Task: estimate the GGA-PBEsol result for the (001) face of MoNi₂ in Cmcm (8.3 Å film).
Answer: γ_surf 2.6 J m⁻²